Calculated properties

formula, system, theory, Bader charge on Zr in the ground state [e], "final-state partial charge on Zr from Bader analysis, including the charge of the core hole [e]"
monoclinic ZrO2 with a fluorinated (001) face carrying bridging fluorine at an areal density of 7.5 nm⁻², surface Zr atom (bonded to 5 O and 2 F; 1.4 Å below the surface's top heavy atom; one of 4 alike), r2SCAN on r2SCAN+rVV10 geometries, 2.69, 2.77